1T-NbS2 (space group #164), -1.2% uniaxial strain along [1-100] by r2SCAN+D3(BJ) => density of states within about 0.2 eV of the Fermi energy 0.572 states/eV per atom, mean Fermi velocity ⟨v_F⟩ 4.671 10⁵ m/s, ΔE vs. the undeformed cell 1.340 meV per atom, axial stress under uniaxial loading (tensile positive) -1.846 GPa